Computed values

Co3Cu3Sn2 (space group Amm2) (-3% biaxial strain in the (001) plane) was studied in PBEsol, where its density of states within about 0.2 eV of the Fermi energy equals 0.922 states/eV per atom, its spin polarization P close to the Fermi level equals -45.19 %, its maximum spin magnetic moment on a single atom equals 0.852 μB, its E(ε) − E(0) equals 21.18 meV per atom and its mean in-plane normal stress in the tension-positive convention equals -8.836 GPa.
InMgBiH₆ (space group P3m1) was studied in r²SCAN, where its average volume per atom equals 15.2 Å³ per atom.
YSc₂N₃ (space group P-3m1) (-2% uniaxial deformation along [0001]) was studied in r²SCAN (remark: without LO-TO splitting), where its highest phonon wavenumber at q = 0 (without LO–TO splitting) equals 641 cm^-1.
W₂Mo₂S₇Se (space group P3m1) (-1.5% biaxial strain parallel to (0001), zero out-of-plane strain) was studied in PBE+D3(BJ), where its electron band mass equals 0.50 m_0.
aluminium tantalate (AlTaO₄) (space group Cmc2₁) was studied in PW91 (remark: doubtful: it includes the strain energy of another functional's geometry), where its heat of formation equals -2.82 eV per atom.
InGa₂PBi₂ (space group I-4m2) (-1% uniaxial deformation along [100]) was studied in PBEsol, where its average volume per atom equals 29.2 Å³ per atom.
Within r2SCAN+D3(BJ)-ATM, Ga₂AlPAs₂ (space group P3m1) is found to have a heat of formation of -0.52 eV per atom.
ordered Sn₀.₇₅Si₀.₂₅O₂ (space group C2/m) (-0.5% (001) biaxial strain) was studied in r²SCAN, where its a-axis lattice constant equals 9.073 Å, its unit cell dimension b equals 6.135 Å, its c lattice constant equals 4.695 Å, its calculated density equals 6.510 g/cm3, its average nearest-neighbor distance equals 1.897 Å and its minimum first-shell coordination distance d_min of Sn equals 2.000 Å.